First-principles data

[WC] W2ZrTa3 [P4/mmm], +3% uniaxial strain parallel to [001]: DOS near E_F (about ±0.2 eV) = 0.978 states/eV per atom
[PBEsol+D3] 2H-ZnS, ε_biax = +2% in the (10-10) plane: theoretical lowest direct band-gap energy E_dir = 2.266 eV [experimental value: unstrained ZnS (2H, P63mc): band gap = 3.91 eV (2 K, gap at Gamma)]
[DFT-PBEsol] MgRb2GeO4 [I-4]: compression modulus = 58 GPa
[r²SCAN+D3(BJ)] As4Se2S [R-3m], under 1.5 GPa pressure: wavenumber of the lowest-lying optical phonon at the Brillouin zone centre (negative if imaginary) = 30.93 1/cm
[WC] Ga2CuNaO4 [P-6m2]: DOS near E_F (about ±0.2 eV) = 0.168 states/eV per atom
[rVV10] Al4Si4Te3S [Pm]: V/N = 26.5 Å³ per atom
[DFT-HSE06] MoGeO2 [R-3m], -1% uniaxial strain parallel to [11-20] (remark: without LO-TO splitting): maximum zone-center phonon frequency (no LO-TO splitting) = 600 1/cm
[DFT-PBEsol] SnAgAu2 [I-4m2]: theoretical electronic band gap = 0.00 eV